Calculated properties

r2SCAN+rVV10 run on YNi4GaAl2 (R-3m) finished: V/N = 14.2 Å³ per atom
hybrid DFT (HSE06) run on Ca2NCl (P63/mmc), neutral N vacancy (V_N), 32-atom cell, from the pure elements (remark: doubtful: it includes the strain energy of another functional's geometry) finished: formation energy = 4.32 eV
r2SCAN+SOC run on Sr2Pd intermetallic (Pnma), (001) facet, 19.3 Å film finished: calculated bandgap energy = 0.00 eV
HSE03 run on AlIn4P4As (I-4m2) finished: calculated Eg^dir = 1.409 eV, mh* (harmonic average over directions) = 0.207 m₀
DFT (r2SCAN) run on Cu2Al3 intermetallic (P-3m1), As atom occupying an Al lattice site (As_Al) (6-fold site), 1 in 18 finished: lattice constant a = 4.124 angstrom, c = 5.009 angstrom, average nearest-neighbor distance at the 6-coordinate dopant site = 2.585 angstrom, ΔV/V (per-atom volumes) = 1.524 %
DFT (r2SCAN) run on MgSc2RuC (P4/mmm), neutral Mg vacancy, 30-atom cell finished: density of states N(E) averaged over approximately EF ± 0.4 eV = 0.390 states/eV per atom
DFT (r2SCAN) run on V2W5 intermetallic (C2/m), (001) facet, 20.6 Å film finished: mean nearest-neighbor separation = 2.642 angstrom, film thickness (nucleus to nucleus) = 19.39 angstrom, minimum atomic pair distance r_min = 2.510 angstrom
optB88-vdW run on Co2Sn3 intermetallic (P63/mmc), (0001) facet, 18.9 Å film (remark: doubtful: it includes the strain energy of another functional's geometry) finished: surface energy = 0.79 J/m2
r2SCAN+SOC run on hafnium palladium arsenide (Hf6PdAs2) (P31m), Zr atom occupying a Hf lattice site (Zr_Hf) (4-fold site), 1 in 18 finished: density of states N(E) averaged over approximately EF ± 0.4 eV = 0.568 states/eV per atom
DFT (r2SCAN) run on titanium vanadium germanide (TiVGe) (Pnma), (100) facet, 13.2 Å film (remark: doubtful: the cells may be in different spin or electronic states, so their differences needn't come from the stated change) finished: density of states N(E) averaged over approximately EF ± 0.2 eV = 0.698 states/eV per atom
r2SCAN+SOC run on In (I4/mmm), Hg substituting for In, 1 in 32 finished: density of states N(E) averaged over approximately EF ± 0.4 eV = 0.402 states/eV per atom
N12 run on MgCd2Se3 (Imm2), (010) surface, 12.8 Å film finished: calculated bandgap energy = 1.63 eV
hybrid DFT (HSE06) run on palladium zirconium arsenide (PdZrAs2) (P4/nmm), (100) facet, 3.9 Å film (remark: doubtful: it includes the strain energy of another functional's geometry) finished: surface energy = 1.06 J/m2
DFT (PBEsol) run on francium beryllium selenide (Fr2BeSe2) (Ibam), Cu atom occupying a Be lattice site (Cu_Be), 1 in 6 finished: total spin magnetic moment of the cell = 1 Bohr magnetons, largest local spin magnetic moment μ_spin = 0.281 Bohr magnetons
LDA (VWN) run on Nb3Co (Pm-3n), Rh substituting for Co, 1 in 8 finished: density of states N(E) averaged over approximately EF ± 0.4 eV = 1.061 states/eV per atom
HSE12s run on calcium scandium oxide (Ca2ScO3), (001)-oriented film, about 10 Å thick ({110} on the underlying cubic axes), with Mg for the outermost Ca finished: density of states N(E) averaged over approximately EF ± 0.2 eV = 0.230 states/eV per atom
DFT (PBEsol) run on magnesium cadmium tin oxide (MgCd3Sn2O8) (Pm), neutral O interstitial (O_i), 56-atom cell finished: calculated max. energy gap near EF = 0.773 eV, calculated gap between the highest occupied and lowest unoccupied levels = 0.773 eV
DFT (PBEsol) run on Mg14CuBi intermetallic (P-6m2), Mn atom occupying a Mg lattice site (Mn_Mg) (next to 12 Mg), 1 in 28 finished: density of states N(E) averaged over approximately EF ± 0.4 eV = 0.449 states/eV per atom, spin polarisation of the electronic states near the Fermi level = -10.56 %, total spin magnetic moment of the cell = 3.106 Bohr magnetons, largest local spin magnetic moment μ_spin = 3.681 Bohr magnetons
hybrid DFT (HSE06) run on GeBi2Te4 (R-3m) finished: calculated max. energy gap near EF = 1.040 eV, calculated gap between the highest occupied and lowest unoccupied levels = 1.040 eV; vs expt.: band gap = 0.18 eV
DFT (LDA) run on Pb5Se3Te2 (Immm), neutral Pb vacancy (V_Pb) (site 1 of 3), 30-atom cell, from the pure elements finished: formation energy = 1.83 eV
DFT (PBEsol) run on Pd3Pt3GeSi2 (P3), neutral Pt vacancy (V_Pt), 27-atom cell finished: density of states N(E) averaged over approximately EF ± 0.4 eV = 0.242 states/eV per atom
DFT (r2SCAN) run on A15 Nb3Ge, Sc atom occupying a Ge lattice site (Sc_Ge), 25% Sc finished: lattice constant a = 5.191 angstrom, average nearest-neighbor distance at the 12-coordinate dopant site = 2.963 angstrom, ΔV/V (per-atom volumes) = 2.534 %
PET-OMat-S (machine-learned potential) run on MoNi5 (Cmmm) finished: lowest optical-branch frequency at the BZ center (negative for an imaginary mode) = 172.2 cm-1
hybrid DFT (HSE06) run on Ni2Ba2As2N (P-1) finished: calculated bandgap energy = 0.00 eV